Crystal & Space group & Theory & Energy of mixing ΔE$_{mix}$ (reference states: In$_2$GaPBi$_2$ and In$_2$AlPBi$_2$, both in space group I$\bar{4}$m2) [meV/atom] \\
\hline
In$_4$AlGaP$_2$Bi$_4$ & C222 & DFT (PBEsol) & 0.867 \\